DFT results

Q: What does r2SCAN+D3(BJ) give for a zirconium dopant on a lithium site (Zr$_{Li}$) in Mg$_7$Li [No. 187] (16.7% Zr-doped) (remark: doubtful: differences from other cells or methods may come from unequal k-meshes, smearings or other settings)?
A: The electronic DOS in a window of about ±0.4 eV centered on the Fermi energy is 0.414 states/eV per atom.

Q: What does DFT (PBEsol) give for the neutral titanium vacancy (V$_{Ti}$) in GaTi$_2$As$_3$ [No. 187] (24-atom supercell)?
A: The electronic DOS in a window of about ±0.4 eV centered on the Fermi energy is 0.517 states/eV per atom.

Task: estimate the vdW-DF-cx result for NbWS4 [P-6m2].
Answer: electronic DOS in a window of about ±0.4 eV centered on the Fermi energy 0.363 states/eV per atom

Q: What does DFT (PBE) give for ordered CoAl$_{0.5}$Ga$_{0.5}$ [No. 123]?
A: The electronic DOS in a window of about ±0.4 eV centered on the Fermi energy is 0.521 states/eV per atom and the mixing energy relative to CoGa and CoAl in the Pm-3m structure is -0.421 meV per atom.

Task: estimate the DFT (PBE) result for Ga substituting for Si in Si2CGe [P-4m2] (6.25% Ga).
Answer: electronic DOS in a window of about ±0.4 eV centered on the Fermi energy 0.164 states/eV per atom

Task: estimate the DFT (PBEsol) result for CuAl4 [Immm].
Answer: electronic DOS in a window of about ±0.4 eV centered on the Fermi energy 0.402 states/eV per atom

Task: estimate the PW91 result for fully lithiated graphite (LiC$_6$) (-3% biaxial strain in the (0001) plane).
Answer: electronic DOS in a window of about ±0.4 eV centered on the Fermi energy 0.162 states/eV per atom

Task: estimate the r2SCAN meta-GGA result for Ag2Au [C2/c].
Answer: electronic DOS in a window of about ±0.4 eV centered on the Fermi energy 0.248 states/eV per atom